Within ωB97M-V//PBE0-D3(BJ), the gas-phase reaction Si(CH3)3(OC(CF3)(CHC(CF3)(O))) → Hhfac + Si(CH2)(CH3)2 (Hhfac: hexafluoroacetylacetone (enol)) (remark: not checked against measurements) is found to have a ΔH$_r$(T = 298 K) of 297.8 kJ mol⁻¹.